Computed values

Rh₃Li (space group No. 44), (101) top surface, current in that plane and perpendicular to [11-1], single crystal with fully diffuse surfaces by r2SCAN + a Boltzmann size-effect model (remark: not checked against measurements; its bulk resistivity comes from a calculation that missed its lab check) -> ρ(295 K) of a square wire, w = h = 5 nm 29.8 micro-ohm cm, ρ(295 K) of a square wire, w = h = 10 nm 21.1 micro-ohm cm, ρ(295 K) of a square wire, w = h = 20 nm 16.9 micro-ohm cm
WNi4 (space group I4/m), averaged over orientations, single crystal with fully diffuse surfaces by PBEsol + a Boltzmann size-effect model (remark: not checked against measurements; its bulk resistivity comes from a calculation that missed its lab check) -> ρ(295 K) of a square wire, w = h = 5 nm 53.2 micro-ohm cm, ρ(295 K) of a square wire, w = h = 10 nm 40.0 micro-ohm cm, ρ(295 K) of a square wire, w = h = 20 nm 33.5 micro-ohm cm, ρ(295 K) of a square wire, w = h = 50 nm 29.8 micro-ohm cm